Computed values

Within ωB97X-D3(BJ), the gas-phase reaction HfCpCl3 + SiH(OSiH3)3 → HfHCpCl2 + SiCl(OSiH3)3 (second reactant: a molecular model of a hydride; surface modeled: silica) is found to have a distance between the newly bonded Hf and H atoms in the first product of 1.83 Å, a Mayer bond index for the Hf-H bond formed in the first product of 0.97, a Hirshfeld partial charge on the Hf atom of the first product of 0.54 e, a length of the new silicon–chlorine bond in the second reaction product of 2.06 Å, a Si-Cl Mayer BO (bond formed, product 2) of 1.12 and a q(Si) (Hirshfeld, reaction site, second product) of 0.57 e.